| compound | symmetry | theory | result | lab value |
|---|---|---|---|---|
| MnO$_{4}$Sc$_{2}$ | No. 227 | r2SCAN+U | mean electron effective mass 1.00 m_e | - |
| CInSc$_{2}$Ti | No. 123 | r²SCAN | resistivity times mean free path along worst axis 27.3 ×10⁻¹⁶ Ω m² | - |
| RuTaZr | No. 63 | r²SCAN | bulk modulus 195 GPa | - |
| NbRh4Ga5 | P4/mmm | r²SCAN | nearest neighbours (Rh–Ga) 2.59 Å; nearest neighbours (Nb–Ga) 2.82 Å | - |
| AlGa$_{3}$La$_{2}$Pt$_{4}$ | No. 115 | r²SCAN | formation energy -1.10 eV/atom | - |
| Ca$_{3}$Ga$_{4}$Ni$_{2}$ | No. 12 | r²SCAN | colour CIELAB (L*) 82; colour CIELAB (a*) 0.00; colour CIELAB (b*) 9; colour CIELAB (C*) 9 | - |
| Au$_{14}$PtSn | No. 38 | r²SCAN | computed band gap 0.00 eV | - |
| K$_{3}$RbSb$_{2}$Zn | No. 194 | r2SCAN+rVV10 | mean Bader charge (Rb) 0.74 e; mean Bader charge (K) 0.75 e; mean Bader charge (Zn) -0.11 e; mean Bader charge (Sb) -1.43 e | - |
| hexagonal Rh₃DyB₂ | #191 | r²SCAN | interband ε2 (3 eV) 13; interband ε2 (5 eV) 8.2 | - |
| FeGa$_{2}$Rh$_{3}$ | No. 164 | r²SCAN | mean interband ε2 from 800 to 2500 nm 22 | - |
| C$_{13}$H$_{8}$N$_{2}$OTe | No. 5 | r2SCAN+rVV10 | mean Bader charge (C) 0.14 e; mean Bader charge (H) 0.07 e; mean Bader charge (O) -1.18 e; mean Bader charge (N) -1.30 e; mean Bader charge (Te) 1.37 e | - |
| BaCdOSe | No. 186 | r2SCAN+rVV10 | volume 25.0 Å³/atom | - |
| MnSe$_{4}$V$_{2}$ | No. 12 | r²SCAN | electrons per atom (filled shells, Mn 3d) 5.3; band centre from the valence band top (filled shells, Mn 3d) -3.20 eV; electrons per atom (filled shells, V 3d) 3.7; band centre from the valence band top (filled shells, V 3d) -1.76 eV; electrons per atom (filled shells, Se 4p) 4.7; band centre from the valence band top (filled shells, Se 4p) -3.23 eV | - |
| FeNiPd$_{4}$ | No. 65 | r²SCAN | volume 13.8 Å³/atom | - |
| Mg3Au2In | P4/mmm | r²SCAN | width of hyperbolic range 0.00 eV; mean interband ε2 from 800 to 2500 nm 51 | - |
| As$_{2}$Li$_{2}$Si | No. 72 | r2SCAN shifted to the HSE06 gap | computed onset above band gap 1.07 eV; onset of direct absorption at 10 per μm 2.56 eV; direct absorption at 589 nm 2.0 per μm; efficiency of an ideal solar cell 0.5 μm thick by direct absorption 9.3 % | - |
| Cu$_{2}$Mn$_{3}$O$_{8}$ | No. 12 | r2SCAN+U | energy above hull 12 meV/atom; density 5.32 g/cm³ | density 5.23 g/cm³ (monoclinic, single crystal, directly measured density, not X-ray) |
| PSY | No. 62 | r²SCAN | interband onset 0.54 eV; sunlight absorbed by an opaque piece 66 %; daylight through a 10 nm film 46 %; width of hyperbolic range 0.00 eV; mean interband ε2 from 800 to 2500 nm 2.8 | - |
| CaPtSb | No. 62 | r²SCAN | mean Bader basin volume (Ca) 13.6 Å³; mean Bader basin volume (Pt) 27.8 Å³; mean Bader basin volume (Sb) 25.6 Å³ | - |
| PbLa3I3 | I4132 | r2SCAN+rVV10 | field gradient Vzz (Pb) 1.45 ×10²¹ V/m²; field gradient's asymmetry (Pb) 0.00; field gradient Vzz (La) 6.91 ×10²¹ V/m²; field gradient's asymmetry (La) 0.31; quadrupole coupling size (La) 34.4 MHz; highest NQR line (La) 7.30 MHz | - |
| Ag$_{2}$Hg$_{3}$S$_{6}$U | No. 12 | r2SCAN+rVV10 | electron density of states mass 23 m_e; effective density of conduction states at 300 K 2.8e+21 per cm³; distance to the next conduction band 0.00 eV; hole mass 1.2 m_e; hole density of states mass 2.9 m_e; effective density of valence states at 300 K 1.2e+20 per cm³ | - |
| Ba$_{3}$I$_{2}$Pd | No. 71 | r2SCAN+rVV10 | nearest neighbours (Ba–Pd) 3.07 Å; nearest neighbours (Ba–I) 3.55 Å | - |
| Ge$_{2}$PdSrZn | No. 119 | r²SCAN | field gradient Vzz (Sr) 0.55 ×10²¹ V/m²; field gradient's asymmetry (Sr) 0.00; quadrupole coupling size (Sr) 4.04 MHz; highest NQR line (Sr) 0.673 MHz; field gradient Vzz (Pd) 0.07 ×10²¹ V/m²; field gradient's asymmetry (Pd) 0.00 | - |
| Hf6As2S | C2/m | r²SCAN | unscreened plasma energy of free electrons 3.02 eV; least unscreened plasma energy over polarisations 2.82 eV; lowest plasmon 19.55 eV; sunlight absorbed by an opaque piece 46 %; daylight through a 10 nm film 24 %; width of hyperbolic range 0.00 eV | - |